DFT results

1. Ru diffusion along the Σ5 (001) twist grain boundary in fcc Rh: r2SCAN (remark: this method missed its lab check) migration energy of the Ru–vacancy pair on Rh sites along [310] 0.97 eV, migration energy of the Ru–vacancy pair on Rh sites along [-130] 0.78 eV